DFT results

[r²SCAN] Na2SiN2 (space group C2/m): Si-site bond length averaged over the 2 nearest neighbours = 1.600 angstrom